Calculated properties

Within HSE06, In2Ga2BAs5 (I-4m2, #119) is found to have a mean electron effective mass of 0.06 m_e.
1T-platinum disulfide was studied in DD-r2SCANH, where its calculated widest gap near the Fermi level equals 1.173 eV and its calculated gap between filled and empty levels equals 1.173 eV. In the lab, it shows a band gap of 0.95 eV (layer-type structure).
Within MACE-MPA-0 (machine-learned potential), Al2PAs (I-42d) (remark: without LO-TO splitting) is found to have a highest zone-center phonon frequency of 399 cm-1.
Within r²SCAN, the neutral point defect Ag_Pt (next to 4 Pt and 8 Zn) in Pt3AgZn2 (P4/mmm, #123) (periodic cell with 24 atoms) is found to have a density of states within about 0.4 eV of the Fermi level of 0.263 states/eV per atom.